Relaxed structures from a DFT study of Ga on Al's site at the perfect basal screw dislocation in AlN (P63mc)

They can include metastable forms and reference structures, such as a clean host or a free molecule. Learned potentials proposed many of the starting structures, and made any amorphous part.

The defect in the dipole's cell (Al287GaN288), relaxed in r2SCAN:
576
Lattice="16.2484 -14.9327 1.5532 16.1962 14.9327 -1.5536 0 0 12.4276" pbc="T T T"
N 22.725 7.179 -0.658
Al 10.132 7.761 -0.598
Al 20.931 7.771 -0.479
N 20.937 9.668 -0.457
Al 11.935 10.24 -0.451
N 20.93 4.706 -0.373
Al 11.943 5.281 -0.385
N 11.929 7.177 -0.438
N 17.327 7.181 -0.367
Al 15.532 7.767 -0.36
N 15.535 9.662 -0.362
Al 17.328 10.254 -0.357
N 15.538 4.689 -0.279
Al 17.329 5.286 -0.291
N 17.325 12.15 -0.289
Al 15.532 12.738 -0.265
N 11.927 2.19 -0.161
Al 20.898 2.809 -0.228
N 17.317 2.198 -0.116
Al 15.529 2.791 -0.129
N 15.558 -0.296 0.121
Al 17.343 0.3 0.098
N 20.944 -0.304 0.186
Al 11.958 0.288 0.16
N 3.774 2.2 0.182
Al 29.06 2.791 0.177
N 17.351 -2.783 0.291
Al 15.559 -2.194 0.267
Al 22.708 0.32 0.251
N 25.44 2.163 0.307
N 11.963 -2.798 0.358
Al 20.955 -2.202 0.386
N 10.2 -0.309 0.352
Al 10.177 -2.194 0.503
Al 7.442 2.789 0.518
N 10.164 -5.269 0.623
Al 22.758 -4.675 0.625
N 22.746 -2.777 0.597
N 7.44 4.685 0.581
Al 25.454 5.283 0.599
N 26.386 -5.274 0.932
Al 6.535 -4.672 0.931
N 9.215 7.171 0.94
Al 23.643 7.765 0.873
N 6.523 -2.773 0.96
N 23.66 4.739 0.974
Al 9.225 5.271 0.953
Al 26.4 -2.201 1.054
Ga 23.655 2.791 1.063
N 20.023 7.187 1.092
Al 12.837 7.763 1.123
N 12.841 9.655 1.11
Al 20.025 10.255 1.113
N 28.187 -2.802 1.197
Al 4.732 -2.199 1.171
N 26.424 -0.319 1.206
N 9.178 2.186 1.236
N 12.848 4.687 1.195
Al 20.023 5.294 1.182
N 14.632 7.176 1.194
Al 18.227 7.771 1.178
N 18.23 9.666 1.188
Al 14.633 10.249 1.192
Al 6.481 0.324 1.304
N 18.232 4.696 1.27
Al 14.639 5.28 1.259
N 14.634 12.144 1.272
Al 18.226 12.739 1.273
N 4.72 -0.302 1.372
N 31.78 -0.296 1.434
Al 28.18 0.287 1.396
N 14.626 2.195 1.441
N 20 2.201 1.374
Al 12.839 2.792 1.378
Al 18.217 2.797 1.412
Al 1.12 0.301 1.459
N 14.652 -12.738 1.667
Al 18.242 -12.135 1.696
N 12.874 -0.303 1.73
N 18.25 -0.295 1.677
Al 14.652 0.295 1.656
Al 20.033 0.307 1.691
N 28.151 2.189 1.718
N 18.257 -10.236 1.839
Al 14.665 -9.653 1.85
N 14.66 -2.788 1.837
Al 18.254 -2.194 1.837
Al 4.682 2.807 1.778
N 12.873 -10.246 1.912
Al 20.048 -9.641 1.927
N 14.658 -7.756 1.914
Al 18.254 -7.163 1.931
N 18.257 -5.268 1.922
Al 14.66 -4.684 1.917
N 20.044 -2.787 1.938
Al 12.867 -2.198 1.884
Al 9.222 0.273 1.898
N 6.436 2.176 1.938
Al 26.372 2.792 1.882
N 20.049 -7.748 2.017
Al 12.863 -7.168 1.986
N 12.866 -5.276 1.999
Al 20.053 -4.682 1.996
N 23.722 -0.296 1.957
N 9.238 -2.778 2.101
N 26.377 4.68 2.104
Al 6.505 5.27 2.124
N 9.244 -7.753 2.167
Al 23.669 -7.171 2.236
N 23.676 -5.268 2.204
Al 9.249 -4.679 2.193
Al 23.678 -2.192 2.162
N 7.454 -5.264 2.46
Al 25.47 -4.682 2.47
Al 7.455 -2.189 2.502
Al 22.724 5.285 2.546
N 22.724 7.181 2.455
Al 10.132 7.761 2.509
N 25.459 -2.784 2.562
N 10.156 4.682 2.553
Al 20.931 7.772 2.629
N 20.936 9.669 2.65
N 3.821 -2.783 2.725
N 7.502 -0.294 2.711
N 20.93 4.706 2.736
Al 11.943 5.281 2.722
N 11.929 7.177 2.669
N 17.327 7.181 2.74
Al 15.532 7.767 2.747
N 15.535 9.662 2.745
Al 11.934 10.24 2.656
Al 17.328 10.254 2.75
Al 29.089 -2.2 2.778
Al 25.444 0.271 2.762
N 22.637 2.158 2.775
Al 10.152 2.796 2.778
N 15.538 4.689 2.828
Al 17.329 5.285 2.815
N 17.325 12.15 2.818
Al 15.532 12.738 2.842
N 29.096 -0.304 2.933
N 11.927 2.19 2.945
Al 20.894 2.808 2.895
N 2.026 -0.295 2.987
Al 3.807 0.309 2.974
Al 30.874 0.294 3.006
N 17.317 2.198 2.99
Al 15.529 2.791 2.977
N 17.343 -12.734 3.226
Al 15.555 -12.142 3.238
N 15.558 -0.297 3.228
Al 17.343 0.3 3.204
N 20.938 -0.309 3.295
Al 11.958 0.288 3.267
N 3.774 2.2 3.289
Al 29.062 2.791 3.284
N 15.564 -10.244 3.388
Al 17.355 -9.648 3.4
N 17.351 -2.784 3.398
Al 15.559 -2.194 3.374
Al 22.703 0.308 3.373
N 25.403 2.183 3.43
N 20.957 -10.228 3.481
Al 11.968 -9.653 3.493
N 11.954 -7.756 3.547
N 17.353 -7.753 3.476
Al 15.559 -7.166 3.469
N 15.561 -5.271 3.471
Al 17.355 -4.68 3.466
N 11.963 -2.798 3.465
Al 20.952 -2.204 3.493
N 10.2 -0.309 3.459
Al 20.959 -7.166 3.588
N 20.964 -5.268 3.567
Al 11.961 -4.69 3.56
Al 10.177 -2.194 3.61
Al 7.442 2.789 3.625
Al 10.159 -7.167 3.707
N 10.164 -5.27 3.731
Al 22.758 -4.675 3.732
N 22.745 -2.775 3.704
N 7.44 4.685 3.688
Al 25.446 5.271 3.706
N 22.753 -7.763 3.764
N 26.386 -5.274 4.039
Al 6.535 -4.672 4.038
N 9.215 7.171 4.047
Al 23.644 7.768 3.982
N 6.523 -2.773 4.067
N 23.661 4.684 4.081
Al 9.225 5.272 4.06
Al 26.398 -2.197 4.159
Al 23.669 2.785 4.161
N 20.022 7.187 4.199
Al 12.837 7.764 4.23
N 12.84 9.656 4.217
Al 20.026 10.254 4.221
N 28.185 -2.8 4.304
Al 4.732 -2.199 4.279
N 26.422 -0.312 4.309
N 9.178 2.186 4.343
N 12.848 4.687 4.302
Al 20.021 5.293 4.29
N 14.632 7.176 4.301
Al 18.227 7.771 4.285
N 18.23 9.666 4.295
Al 14.633 10.249 4.299
Al 6.481 0.324 4.41
N 18.23 4.696 4.377
Al 14.639 5.28 4.365
N 14.634 12.144 4.379
Al 18.227 12.739 4.38
N 4.72 -0.302 4.479
N 31.78 -0.297 4.541
Al 28.18 0.287 4.501
N 14.626 2.195 4.548
N 19.991 2.199 4.486
Al 12.839 2.792 4.485
Al 18.212 2.797 4.522
Al 1.12 0.301 4.566
N 14.654 -12.738 4.775
Al 18.242 -12.135 4.803
N 12.873 -0.303 4.837
N 18.246 -0.297 4.785
Al 14.652 0.295 4.763
Al 20.028 0.307 4.798
N 28.152 2.189 4.823
N 18.257 -10.237 4.946
N 14.66 -2.789 4.944
Al 18.252 -2.195 4.944
Al 4.682 2.807 4.885
N 12.873 -10.246 5.02
Al 14.665 -9.652 4.957
Al 20.048 -9.641 5.034
N 14.658 -7.756 5.021
Al 18.254 -7.163 5.038
N 18.257 -5.268 5.029
Al 14.66 -4.684 5.023
N 20.043 -2.787 5.047
Al 12.867 -2.199 4.991
Al 9.222 0.273 5.005
N 6.436 2.176 5.044
Al 26.378 2.795 4.989
N 20.049 -7.748 5.124
Al 12.863 -7.168 5.092
N 12.866 -5.276 5.106
Al 20.052 -4.682 5.104
N 23.723 -0.298 5.065
N 9.238 -2.778 5.208
N 26.379 4.683 5.213
Al 6.505 5.271 5.231
N 9.24 -7.76 5.274
Al 23.669 -7.17 5.343
N 23.677 -5.267 5.31
Al 9.249 -4.678 5.3
Al 23.677 -2.193 5.271
N 7.455 -5.263 5.568
Al 25.471 -4.681 5.576
Al 7.455 -2.189 5.609
Al 22.727 5.272 5.646
N 22.727 7.172 5.559
Al 10.132 7.762 5.616
N 25.46 -2.782 5.668
N 10.156 4.682 5.66
Al 20.933 7.769 5.735
N 3.822 -2.783 5.832
N 7.502 -0.294 5.818
N 22.658 2.174 5.84
N 20.93 4.704 5.842
Al 11.943 5.281 5.828
N 11.929 7.177 5.776
N 17.327 7.181 5.847
N 20.938 9.666 5.756
Al 11.934 10.241 5.763
Al 29.089 -2.2 5.885
Al 25.445 0.272 5.869
Al 10.152 2.796 5.885
N 15.538 4.689 5.935
Al 17.328 5.286 5.923
Al 15.532 7.767 5.854
N 15.535 9.662 5.852
Al 17.328 10.254 5.857
N 17.325 12.15 5.925
Al 15.532 12.738 5.949
N 29.096 -0.304 6.039
Al 20.904 2.805 5.995
N 2.026 -0.295 6.093
Al 3.807 0.31 6.081
Al 30.874 0.295 6.112
N 11.927 2.19 6.052
N 17.314 2.198 6.098
Al 15.527 2.791 6.085
N 17.343 -12.734 6.333
Al 15.555 -12.141 6.345
N 15.557 -0.297 6.335
Al 17.342 0.3 6.312
N 20.942 -0.304 6.4
Al 11.958 0.288 6.374
N 3.774 2.2 6.396
Al 29.062 2.792 6.39
N 15.564 -10.244 6.495
Al 17.355 -9.648 6.507
N 17.351 -2.784 6.506
Al 15.558 -2.195 6.481
Al 22.704 0.322 6.474
N 25.4 2.187 6.529
N 20.957 -10.228 6.588
Al 11.969 -9.651 6.6
N 17.353 -7.752 6.583
Al 15.559 -7.165 6.576
N 15.561 -5.271 6.578
Al 17.355 -4.68 6.573
N 11.963 -2.799 6.572
Al 20.954 -2.201 6.6
N 10.2 -0.309 6.566
N 11.955 -7.755 6.653
Al 20.959 -7.166 6.695
N 20.964 -5.268 6.674
Al 11.961 -4.69 6.667
Al 10.177 -2.194 6.717
Al 7.442 2.789 6.732
Al 10.158 -7.17 6.812
N 10.163 -5.271 6.837
Al 22.758 -4.675 6.839
N 22.745 -2.776 6.812
N 7.44 4.685 6.795
Al 25.448 5.273 6.814
N 22.753 -7.762 6.871
N 26.386 -5.273 7.145
Al 6.535 -4.672 7.145
Al 23.643 7.765 7.086
N 6.522 -2.773 7.174
N 23.662 4.686 7.188
Al 9.225 5.272 7.167
N 9.215 7.171 7.154
Al 26.399 -2.196 7.266
Al 23.664 2.789 7.255
N 20.022 7.186 7.306
Al 12.837 7.764 7.336
N 12.841 9.656 7.323
Al 20.026 10.253 7.327
N 28.185 -2.8 7.41
Al 4.732 -2.199 7.386
N 26.422 -0.31 7.415
N 12.847 4.687 7.409
Al 20.021 5.292 7.395
N 14.632 7.176 7.408
Al 18.227 7.771 7.392
N 18.231 9.666 7.401
Al 14.633 10.249 7.406
Al 6.481 0.324 7.517
N 9.178 2.186 7.45
N 18.23 4.696 7.483
Al 14.638 5.28 7.472
N 14.634 12.144 7.486
Al 18.227 12.739 7.487
N 4.72 -0.302 7.586
N 31.781 -0.297 7.648
Al 28.181 0.288 7.608
N 19.994 2.2 7.589
Al 12.838 2.792 7.592
Al 18.214 2.797 7.627
Al 1.121 0.3 7.673
N 14.625 2.195 7.655
N 14.653 -12.738 7.881
Al 18.242 -12.135 7.91
N 12.873 -0.303 7.943
N 18.248 -0.296 7.891
Al 14.652 0.294 7.87
Al 20.029 0.309 7.905
N 28.151 2.19 7.928
Al 4.682 2.807 7.992
N 12.874 -10.245 8.126
N 18.257 -10.237 8.053
Al 14.665 -9.652 8.064
Al 20.048 -9.641 8.141
N 14.658 -7.756 8.128
Al 18.254 -7.163 8.145
N 18.257 -5.268 8.135
Al 14.66 -4.684 8.13
N 14.659 -2.788 8.051
Al 12.867 -2.199 8.098
Al 18.253 -2.195 8.051
Al 9.222 0.273 8.112
Al 26.376 2.797 8.092
N 20.049 -7.748 8.231
Al 12.863 -7.168 8.199
N 12.866 -5.276 8.213
Al 20.053 -4.681 8.21
N 20.044 -2.785 8.153
N 23.724 -0.296 8.17
N 6.436 2.176 8.151
N 9.238 -2.779 8.315
N 26.379 4.684 8.32
Al 6.505 5.27 8.338
N 9.241 -7.76 8.382
Al 23.669 -7.17 8.45
N 23.677 -5.268 8.417
Al 9.248 -4.679 8.406
Al 23.678 -2.191 8.377
N 7.454 -5.265 8.673
Al 25.471 -4.681 8.683
Al 7.455 -2.188 8.716
N 22.726 7.173 8.665
Al 10.132 7.762 8.723
N 25.461 -2.781 8.774
N 10.156 4.682 8.767
Al 22.727 5.273 8.75
Al 20.932 7.769 8.842
N 3.822 -2.784 8.939
N 7.502 -0.294 8.924
N 22.657 2.175 8.934
N 20.93 4.705 8.949
Al 11.943 5.281 8.935
N 11.929 7.177 8.883
N 20.938 9.666 8.863
Al 11.935 10.241 8.87
Al 29.09 -2.199 8.992
Al 25.446 0.272 8.976
Al 10.152 2.796 8.992
N 15.538 4.689 9.041
Al 17.328 5.286 9.029
N 17.327 7.181 8.954
Al 15.532 7.767 8.961
N 15.535 9.662 8.959
Al 17.328 10.254 8.964
N 17.325 12.15 9.032
N 29.097 -0.303 9.145
Al 20.904 2.807 9.098
Al 15.532 12.738 9.056
N 2.026 -0.295 9.2
Al 3.807 0.31 9.188
Al 30.875 0.295 9.219
N 11.927 2.19 9.159
N 17.314 2.198 9.204
Al 15.527 2.791 9.191
N 17.344 -12.734 9.44
N 15.557 -0.297 9.442
Al 17.342 0.3 9.418
Al 15.556 -12.141 9.452
N 20.943 -0.303 9.507
Al 11.958 0.288 9.481
N 3.774 2.2 9.503
Al 29.063 2.793 9.495
N 15.565 -10.244 9.601
Al 17.356 -9.647 9.614
N 17.351 -2.783 9.612
Al 15.558 -2.194 9.588
Al 22.705 0.323 9.578
N 25.4 2.188 9.632
N 20.957 -10.228 9.695
Al 11.97 -9.65 9.706
N 17.353 -7.752 9.69
Al 15.559 -7.165 9.682
N 15.561 -5.271 9.685
Al 17.355 -4.679 9.68
N 11.963 -2.798 9.679
Al 20.955 -2.201 9.706
N 10.2 -0.309 9.673
N 11.955 -7.754 9.76
Al 20.959 -7.166 9.802
N 20.964 -5.268 9.781
Al 11.961 -4.69 9.773
Al 10.177 -2.194 9.823
Al 7.442 2.789 9.839
Al 10.159 -7.168 9.919
N 10.163 -5.271 9.944
Al 22.758 -4.675 9.946
N 22.745 -2.776 9.918
N 7.44 4.685 9.902
Al 25.448 5.276 9.92
N 22.753 -7.762 9.978
Al 23.643 7.768 10.192
N 26.386 -5.273 10.252
Al 6.535 -4.672 10.251
N 6.523 -2.773 10.281
Al 23.665 2.792 10.348
N 23.662 4.688 10.293
Al 9.225 5.272 10.273
N 9.215 7.171 10.261
Al 26.4 -2.197 10.372
N 20.022 7.186 10.413
Al 12.837 7.764 10.443
N 12.841 9.655 10.43
Al 20.026 10.254 10.434
N 28.186 -2.8 10.517
Al 4.732 -2.199 10.492
N 26.425 -0.312 10.52
N 12.848 4.687 10.516
Al 20.02 5.293 10.501
N 14.632 7.176 10.515
Al 18.227 7.771 10.499
N 18.23 9.666 10.508
Al 14.633 10.249 10.513
Al 6.481 0.324 10.624
N 9.178 2.186 10.557
N 18.229 4.696 10.59
Al 14.639 5.28 10.579
N 14.634 12.144 10.593
Al 18.226 12.739 10.594
N 4.72 -0.302 10.693
Al 28.183 0.288 10.714
N 19.991 2.2 10.692
Al 12.839 2.792 10.699
Al 18.212 2.798 10.732
N 31.78 -0.296 10.755
Al 1.12 0.301 10.78
N 14.626 2.195 10.762
N 14.654 -12.737 10.987
Al 18.242 -12.135 11.017
N 18.248 -0.296 10.998
Al 14.652 0.295 10.977
Al 20.03 0.309 11.011
N 28.153 2.19 11.033
N 12.873 -0.303 11.05
Al 4.682 2.807 11.099
N 12.874 -10.245 11.233
N 18.257 -10.237 11.16
Al 14.665 -9.652 11.17
Al 20.048 -9.641 11.248
N 14.658 -7.756 11.235
N 18.257 -5.267 11.242
Al 14.66 -4.683 11.237
N 14.66 -2.788 11.158
Al 12.867 -2.198 11.204
Al 18.253 -2.195 11.158
Al 9.222 0.273 11.219
Al 26.38 2.798 11.193
N 20.049 -7.748 11.338
Al 12.864 -7.167 11.306
Al 18.254 -7.162 11.252
N 12.867 -5.275 11.32
Al 20.053 -4.681 11.317
N 20.044 -2.785 11.26
N 23.73 -0.301 11.276
N 6.436 2.176 11.258
N 9.238 -2.778 11.422
N 26.378 4.685 11.426
Al 6.505 5.27 11.444
N 9.241 -7.758 11.488
N 23.677 -5.268 11.524
Al 9.249 -4.677 11.513
Al 23.679 -2.194 11.483
Al 23.669 -7.17 11.556
N 7.455 -5.263 11.78
Al 25.472 -4.682 11.79
Al 7.455 -2.189 11.823
N 25.462 -2.783 11.881
N 10.156 4.682 11.874
Al 22.723 5.282 11.85
N 3.821 -2.783 12.046
N 7.502 -0.294 12.031
N 22.643 2.161 12.003
Al 29.089 -2.2 12.099
Al 25.453 0.263 12.083
Al 10.152 2.796 12.099
N 2.026 -0.295 12.307
N 29.096 -0.303 12.253
Al 3.807 0.31 12.295
Al 30.874 0.295 12.327
N 17.343 -12.734 12.547
Al 15.555 -12.141 12.559
N 15.564 -10.244 12.708
Al 17.355 -9.648 12.721
N 20.957 -10.228 12.801
Al 11.97 -9.65 12.813
N 17.353 -7.752 12.796
Al 15.559 -7.165 12.789
N 15.561 -5.271 12.792
Al 17.355 -4.679 12.787
N 11.955 -7.754 12.866
Al 20.959 -7.166 12.908
N 20.964 -5.269 12.887
Al 11.961 -4.689 12.88
Al 10.16 -7.165 13.025
N 22.753 -7.763 13.084
